Computed values

amorphous InGaZnO4 cooled from the melt at 270 K/ps, O atom (bonded to 1 In, 1 Ga and 2 Zn; to 1 In, 1 Ga and 1 Zn without the defect; 3.74 Å from the defect) at interstitial H (charge -1; as a hydroxyl; nearest metals Zn at 2.4 Å, Zn at 2.5 Å, Ga at 2.5 Å, Zn at 2.9 Å and Zn at 3.1 Å) | r²SCAN (remark: such values missed their lab check; a learned potential made the glass; metals trap two of the electrons, and in HSE06 such forms are almost never as stable as charge +1) | quadrupole coupling C_Q of ¹⁷O: 1.82 MHz | field-gradient asymmetry η: 0.77
amorphous In-Ga oxide (In:Ga = 1:1), O atom (bonded to 3 In and 1 Ga at 1.87 to 2.52 Å), defect-free, quenched sample 2 | LAK on r2SCAN geometries (remark: such values missed their lab check; a learned potential made the glass; the sign means little, as η is near 1) | quadrupole coupling C_Q of ¹⁷O: 2.39 MHz
amorphous multicomponent oxide with In, Ga and Zn cations in a mole ratio of 1:1:4, O atom (neighbours Zn at 1.90 Å (which has 4 O), Zn at 1.91 Å (4 O), Zn at 1.92 Å (4 O); 3.19 Å from the defect) at an O vacancy holding one H (charge +1; as H on metal; the missing O was bonded to 1 Ga and 2 Zn; nearest metals Ga at 1.7 Å, Zn at 1.9 Å, Zn at 2.9 Å, Ga at 3.4 Å and Zn at 3.4 Å) | r²SCAN (remark: such values missed their lab check; a learned potential made the glass) | quadrupole coupling C_Q of ¹⁷O: 4.17 MHz | field-gradient asymmetry η: 0.59
amorphous In-Ga-Zn oxide (In:Ga:Zn = 3:1:1), O atom (bonded to 2 In and 2 Zn; 2.59 Å from the defect) at an O vacancy holding one H (charge +1; as H on metal; the missing O was bonded to 2 In and 1 Zn; nearest metals In at 1.8 Å, Zn at 1.9 Å, In at 2.1 Å, In at 3.3 Å and Zn at 3.4 Å) | r²SCAN (remark: such values missed their lab check; a learned potential made the glass; includes a lasting rearrangement of the glass; the sign means little, as η is near 1) | quadrupole coupling C_Q of ¹⁷O: -2.31 MHz | field-gradient asymmetry η: 0.99
amorphous In-Zn oxide (In:Zn = 1:1), O atom (bonded to 4 In at 2.12 to 2.33 Å), defect-free, quenched sample 3 | HSE06 on r2SCAN geometries (remark: such values missed their lab check; a learned potential made the glass) | quadrupole coupling C_Q of ¹⁷O: 2.46 MHz
amorphous Ga-Zn oxide (Ga:Zn = 1:1), O atom (bonded to 2 Ga and 1 Zn at 1.86 to 1.96 Å) (the higher in coupling of 2 such), defect-free, quenched sample 1 | r2SCAN with semicore states (remark: such values missed their lab check; a learned potential made the glass) | quadrupole coupling C_Q of ¹⁷O: 6.51 MHz
amorphous multicomponent oxide with In, Ga and Zn cations in a mole ratio of 4:1:1, O atom (bonded to 1 In and 2 Zn; to 2 In and 1 Zn without the defect; 2.90 Å from the defect) at an O vacancy holding two H (charge 0; as two H on metals; the missing O was bonded to 3 In and 1 Zn; nearest metals In at 2.1 Å, In at 2.1 Å, In at 2.1 Å, In at 3.3 Å and In at 3.8 Å) | r²SCAN (remark: such values missed their lab check; a learned potential made the glass; includes a lasting rearrangement of the glass) | quadrupole coupling C_Q of ¹⁷O: 2.50 MHz | field-gradient asymmetry η: 0.30
amorphous multicomponent oxide with In, Ga and Zn cations in a mole ratio of 5:1:3, O atom (bonded to 3 In and 1 Zn; 3.17 Å from the defect) at an O vacancy holding two H (charge +2; as one H on metal and a hydroxyl; the missing O was bonded to 3 In and 1 Zn; nearest metals In at 2.0 Å, In at 2.5 Å, In at 2.6 Å, Zn at 2.6 Å and In at 3.6 Å) | r²SCAN (remark: such values missed their lab check; a learned potential made the glass) | quadrupole coupling C_Q of ¹⁷O: 2.13 MHz | field-gradient asymmetry η: 0.03